HSE06 predicts that Ga2SbNAs2 (space group No. 156) (remark: doubtful: it includes the strain energy of another functional's geometry) has a formation energy of 0.13 eV per atom. MS0 gives AgBGeS4 (space group No. 82) an electron effective mass of 0.43 electron masses.